First-principles data

According to PBEsol, Sr3PCl3 in Pm-3m (on the lattice of Ca3PCl3) has a mean distance to the nearest neighbour of 2.813 Å and a mean distance from the Sr site to its 6 nearest neighbours of 2.813 Å.
According to r2SCAN, TiTaC₂ in Pmmn, No. 59 (+2.4% uniaxial strain along [100], other dimensions held) has a mean distance to the nearest neighbour of 2.203 Å, a shortest distance from Ta to its first shell of neighbours of 2.203 Å and a longest distance from Ta to its first shell of neighbours of 2.252 Å.
According to PBE, CoNi₆Al in P4/mmm, No. 123 (on the lattice of TiNi6Al) has a mean distance to the nearest neighbour of 2.512 Å and a mean distance from the Co site to its 12 nearest neighbours of 2.516 Å.
According to PBEsol, TaTiSi₂ in Cmmm, No. 65 (-3% biaxial strain in the (001) plane, other dimensions held) has a mean distance to the nearest neighbour of 2.521 Å, a shortest distance from Ti to its first shell of neighbours of 2.500 Å and a longest distance from Ti to its first shell of neighbours of 2.837 Å.